Computed values

compound  case  method  remark  result
free pair of neutral ruthenium and gold atoms  zero of energy at infinitely separated atoms, lowest electronic state obtained  scalar-relativistic Hartree-Fock  not checked against measurements  interaction energy (1.5 Å apart) 31.23 eV; interaction energy (1.6 Å apart) 21.24 eV; interaction energy (1.8 Å apart) 8.919 eV; interaction energy (2 Å apart) 3.309 eV; interaction energy (2.2 Å apart) 0.840 eV; interaction energy (2.4 Å apart) -0.204 eV
free pair of neutral molybdenum and ruthenium atoms  zero of energy at infinitely separated atoms, lowest electronic state obtained  scalar-relativistic ωB97M-V  not checked against measurements  interaction energy (0.3 Å apart) 10914.9 eV; interaction energy (0.35 Å apart) 7466.9 eV; interaction energy (0.4 Å apart) 5236.2 eV; interaction energy (0.45 Å apart) 3678.1 eV; interaction energy (0.5 Å apart) 2666.6 eV; interaction energy (0.6 Å apart) 1512.0 eV
free pair of neutral aluminum and chlorine atoms  zero of energy at infinitely separated atoms, lowest electronic state obtained  scalar-relativistic PBE0  not checked against measurements  interaction energy (1.5 Å apart) 2.748 eV; interaction energy (1.6 Å apart) -0.527 eV; interaction energy (1.8 Å apart) -3.875 eV
free pair of neutral hydrogen and rhenium atoms  zero of energy at infinitely separated atoms, lowest electronic state obtained  scalar-relativistic LDA  not checked against measurements; lacks spin-orbit coupling, which matters here  interaction energy (0.45 Å apart) 178.0 eV; interaction energy (0.5 Å apart) 130.6 eV; interaction energy (0.6 Å apart) 72.65 eV; interaction energy (0.7 Å apart) 41.54 eV; interaction energy (0.8 Å apart) 23.87 eV; interaction energy (0.9 Å apart) 13.32 eV
an isolated pair of neutral Nb and Mo atoms  lowest electronic state found, relative to the separate atoms  scalar-relativistic Hartree-Fock  not checked against measurements  interaction energy (0.7 Å apart) 849.4 eV; interaction energy (0.8 Å apart) 517.1 eV; interaction energy (0.9 Å apart) 310.5 eV; interaction energy (1 Å apart) 186.1 eV; interaction energy (1.1 Å apart) 112.4 eV; interaction energy (1.2 Å apart) 68.27 eV
an isolated pair of neutral Ag and I atoms  lowest electronic state found, relative to the separate atoms  scalar-relativistic Hartree-Fock  not checked against measurements  interaction energy (1.4 Å apart) 49.07 eV; interaction energy (1.5 Å apart) 31.91 eV; interaction energy (1.6 Å apart) 20.63 eV; interaction energy (1.8 Å apart) 8.047 eV; interaction energy (2 Å apart) 2.268 eV; interaction energy (2.2 Å apart) -0.361 eV
free pair of neutral iodine and osmium atoms  zero of energy at infinitely separated atoms, lowest electronic state obtained  scalar-relativistic PBE0  not checked against measurements; lacks spin-orbit coupling, which matters here  interaction energy (1.2 Å apart) 134.8 eV; interaction energy (1.3 Å apart) 87.77 eV; interaction energy (1.4 Å apart) 56.59 eV; interaction energy (1.5 Å apart) 35.98 eV; interaction energy (1.6 Å apart) 22.40 eV; interaction energy (1.8 Å apart) 7.105 eV
free pair of neutral oxygen and barium atoms  zero of energy at infinitely separated atoms, lowest electronic state obtained  scalar-relativistic MP2  not checked against measurements  interaction energy (0.2 Å apart) 8069.9 eV; interaction energy (0.25 Å apart) 4966.5 eV; interaction energy (0.3 Å apart) 3282.5 eV; interaction energy (0.35 Å apart) 2289.1 eV; interaction energy (0.4 Å apart) 1638.0 eV; interaction energy (0.45 Å apart) 1186.2 eV
free pair of neutral nickel and strontium atoms  zero of energy at infinitely separated atoms, lowest electronic state obtained  scalar-relativistic MP2  not checked against measurements; far from CCSD(T), as second order isn't enough  interaction energy (1.3 Å apart) 21.24 eV; interaction energy (1.4 Å apart) 11.26 eV; interaction energy (1.5 Å apart) 5.071 eV; interaction energy (1.6 Å apart) 1.345 eV; interaction energy (1.8 Å apart) -2.022 eV; interaction energy (2 Å apart) -2.955 eV
an isolated pair of neutral Ti and Se atoms  lowest electronic state found, relative to the separate atoms  scalar-relativistic r²SCAN  not checked against measurements; r2SCAN's free Ti atom has a configuration that isn't the lowest in CCSD(T)  interaction energy (0.9 Å apart) 177.3 eV; interaction energy (1 Å apart) 113.1 eV; interaction energy (1.1 Å apart) 71.84 eV; interaction energy (1.2 Å apart) 45.78 eV; interaction energy (1.3 Å apart) 29.30 eV; interaction energy (1.4 Å apart) 18.06 eV
free pair of neutral carbon and iron atoms  zero of energy at infinitely separated atoms, lowest electronic state obtained  scalar-relativistic MP2  not checked against measurements  interaction energy (0.35 Å apart) 896.8 eV; interaction energy (0.4 Å apart) 641.9 eV; interaction energy (0.45 Å apart) 467.3 eV; interaction energy (0.5 Å apart) 340.2 eV; interaction energy (0.6 Å apart) 178.6 eV; interaction energy (0.7 Å apart) 91.99 eV
free pair of neutral nitrogen and mercury atoms  zero of energy at infinitely separated atoms, lowest electronic state obtained  scalar-relativistic LDA  not checked against measurements  interaction energy (0.2 Å apart) 8784.9 eV; interaction energy (0.25 Å apart) 5442.4 eV; interaction energy (0.3 Å apart) 3545.2 eV; interaction energy (0.35 Å apart) 2383.9 eV; interaction energy (0.4 Å apart) 1662.1 eV; interaction energy (0.45 Å apart) 1195.7 eV
free pair of neutral boron and xenon atoms  zero of energy at infinitely separated atoms, lowest electronic state obtained  scalar-relativistic ωB97M-V  not checked against measurements  interaction energy (2.8 Å apart) 0.095 eV; interaction energy (3 Å apart) 0.022 eV
free pair of neutral lithium and chlorine atoms  zero of energy at infinitely separated atoms, lowest electronic state obtained  scalar-relativistic Hartree-Fock  not checked against measurements  interaction energy (0.25 Å apart) 861.3 eV; interaction energy (0.3 Å apart) 601.9 eV; interaction energy (0.35 Å apart) 428.5 eV; interaction energy (0.4 Å apart) 309.3 eV; interaction energy (0.45 Å apart) 226.7 eV; interaction energy (0.5 Å apart) 168.9 eV
free pair of neutral scandium and rubidium atoms  zero of energy at infinitely separated atoms, lowest electronic state obtained  scalar-relativistic Hartree-Fock  not checked against measurements  interaction energy (1.2 Å apart) 70.44 eV; interaction energy (1.3 Å apart) 50.11 eV; interaction energy (1.4 Å apart) 36.30 eV; interaction energy (1.5 Å apart) 26.58 eV; interaction energy (1.6 Å apart) 19.52 eV; interaction energy (1.8 Å apart) 10.75 eV
an isolated pair of neutral H and Ga atoms  lowest electronic state found, relative to the separate atoms  scalar-relativistic LDA  not checked against measurements  interaction energy (0.05 Å apart) 6095.5 eV; interaction energy (0.07 Å apart) 3831.4 eV; interaction energy (0.1 Å apart) 2254.3 eV; interaction energy (0.125 Å apart) 1580.7 eV; interaction energy (0.15 Å apart) 1159.9 eV; interaction energy (0.2 Å apart) 672.8 eV